DFT results

TaTiCN (R3m, no. 160), neutral N vacancy (V_N), supercell size: 28 atoms | DFT-PBE | DOS within ~0.4 eV of E_F 0.372 states/eV per atom
Al4Cu (Immm, no. 71), neutral Al vacancy (V_Al) (next to 11 Al and 1 Cu), supercell size: 35 atoms | DFT-PBEsol | DOS within ~0.4 eV of E_F 0.388 states/eV per atom
FePdSi4 (R-3m) | DFT-PBEsol | DOS within ~0.4 eV of E_F 0.409 states/eV per atom
GeIn2Te4, neutral In vacancy in a sheet, 28-atom cell | DFT-PBEsol | DOS within ~0.4 eV of E_F 0.397 states/eV per atom